First-principles data

orthorhombic Sr₂Ni₄Ga₃Sn (space group C222, no. 21) / HISS / density of states within about 0.4 eV of the Fermi level: 0.380 states/eV per atom
La2AgP2O (space group C2/m) / MACE-MPA-0 (machine-learned potential) / formation energy: -1.76 eV/atom